Calculated properties

With HISS, we obtain for Au on Hf's site in monoclinic HfO2 in P21/c (net spin 0 μB at charge +1 and 1 μB at charge 0, in a metastable form at charge 0) (remark: one charge is never the lowest (negative U); such values missed their lab check) a relaxation energy in charge state +1, from the equilibrium geometry of charge state 0 of 1.41 eV, a Huang–Rhys factor S for relaxation in charge state +1 from the geometry of charge state 0 of 27, an accepting-mode phonon energy ħΩ for charge state +1, along the +1/0 configuration coordinate of 48 meV, a relaxation energy in charge state 0, from the equilibrium geometry of charge state +1 of 1.47 eV, a Huang–Rhys factor S for relaxation in charge state 0 from the geometry of charge state +1 of 32 and an accepting-mode phonon energy ħΩ for charge state 0, along the +1/0 configuration coordinate of 41 meV.

Calculations on the H_i defect in low quartz (SiO2) (net spin 1 μB at charge 0 and 0 μB at charge -1) with DFT (r2SCAN) (remark: one charge is never the lowest (negative U); such values missed their lab check) yield a relaxation energy in charge state 0, from the equilibrium geometry of charge state -1 of 2.42 eV, a Huang–Rhys factor S for relaxation in charge state 0 from the geometry of charge state -1 of 66, an accepting-mode phonon energy ħΩ for charge state 0, along the 0/-1 configuration coordinate of 33 meV, a relaxation energy in charge state -1, from the equilibrium geometry of charge state 0 of 2.61 eV, a Huang–Rhys factor S for relaxation in charge state -1 from the geometry of charge state 0 of 39 and an accepting-mode phonon energy ħΩ for charge state -1, along the 0/-1 configuration coordinate of 63 meV.

Calculations on the O_i defect in ZnGaInO4 in P2/m (with its cations ordered, net spin 0 μB at charge +2 and 1 μB at charge +1) with DFT (r2SCAN) (remark: one charge would lose its carrier to a band; from an extrapolated curve; such values missed their lab check) yield a relaxation energy in charge state +2, from the equilibrium geometry of charge state +1 of 0.49 eV and a relaxation energy in charge state +1, from the equilibrium geometry of charge state +2 of 3.51 eV.

With HISS, we obtain for Ge on N's site in beta-Si3N4 in P63/m (on the N site with 3 Si neighbours at a mean 1.74 Å, net spin 1 μB at charge 0 and 0 μB at charge -1, in a metastable form at charge 0) (remark: one charge is never the lowest (negative U); it has rearranged away from the named sites; such values missed their lab check) a relaxation energy in charge state 0, from the equilibrium geometry of charge state -1 of 1.20 eV and a relaxation energy in charge state -1, from the equilibrium geometry of charge state 0 of 1.35 eV.